Calculated properties

formula & case & theory & remark & result \\
\hline
ruthenium replacing one aluminum atom 2.1 Å beneath the RuAl(110) surface terminated by aluminum and ruthenium & - & RPBE on rescaled rev-vdW-DF2 geometries & the same calculation in rev-vdW-DF2 missed its lab check on pure metals; magnetic, but relaxed without spin & formation energy of substitutional Ru on the Al site (referenced to the elemental solids) 2.12 eV \\
OH/Si(111) at 1 ML coverage (one OH atop each surface Si) & band of the Hf-Cl stretch of Cl bonded to Hf (mixed with the motion of the slab's own bonds; 2 modes per cell) at the reacting site after the step O-H* + HfCl4 → O-HfCl3* + HCl, 1.2 nm² supercell & DFT (PBEsol) & not checked against measurements; an idealized termination; the product may have lower forms; less sure, as it couples to atoms that were held & out-of-plane IR intensity per cell 20 km/mol \\
amorphous indium gallium zinc oxide with an atomic ratio of In:Ga:Zn = 2:3:1 & Zn atom (bonded to 5 O; 2.94 Å from the defect) at an O vacancy holding one H (charge +1; as H on metal; the missing O was bonded to 2 In and 2 Ga; nearest metals In at 2.1 Å, Ga at 2.2 Å, Ga at 2.4 Å, In at 2.5 Å and Zn at 2.9 Å) & HSE06 on r2SCAN geometries & such values missed their lab check; a learned potential made the glass; the sign means little, as η is near 1 & ⁶⁷Zn NQCC (C_Q) 10.4 MHz \\
H₂* + Cl* → HCl* + H* on RhAl(110) (Al/Rh termination, precovered with 6.9 Cl per nm²) & 1.01 nm² surface supercell & optB88-vdW//rev-vdW-DF2 & not checked against measurements; an adsorbed state may be short-lived & ΔEr (each adsorbed species calculated separately) 0.59 eV \\